Computed values

compound  space group  theory  volume [Å³ per atom]
Sr2Ca3Mn3O12  I4mm  r2SCAN  12.4